GGA-PBEsol run on MIM capacitor stack with an amorphous SiO2 dielectric, W(110) electrodes and 1.8 added O atoms per nm² (remark: one small model of the interface) finished: number of Bader electrons gained by the electrode per interface area = -4.72 per nm²
ωB97M-V//ωB97X-D3(BJ) run on the gas-phase dissociative electron attachment e⁻ + SiH2F2 → SiH2F⁻ + F (remark: not checked against measurements) finished: thermochemical threshold energy at 0 K = 5.27 eV